Calculated properties

compound, symmetry, system, method, remark, result
Si, Fd-3m, "S on Si's site at the Frank partial of interstitial type, Burgers vector 1/3⟨111⟩, line along ⟨110⟩, fault plane (111), core structure: 5/7 ring, with every atom fourfold, one defect per 15.4 Å of line", HSE06 on r2SCAN geometries, the same calculation in r2SCAN missed its lab check, "binding energy to the dislocation (positive if they attract, Fermi level at mid-gap, charge 0 at the core and +1 in the bulk) 1.58 eV; binding energy to the dislocation (positive if they attract, charge +1) 1.55 eV; binding energy to the dislocation (positive if they attract, charge 0) 1.93 eV"
SiC, P63mc, "interstitial Na at the Si core of the basal 90° Shockley partial, 4H polytype, Burgers vector 1/3⟨1-100⟩, line along ⟨11-20⟩, glide plane (0001), core structure: glide set, with the single-period reconstruction, one defect per 12.3 Å of line", HSE06 on r2SCAN geometries, "the same calculation in r2SCAN missed its lab check in Si; the clean core has a lower form, which was corrected for", "binding energy to the dislocation (positive if they attract, charge +1) 1.89 eV"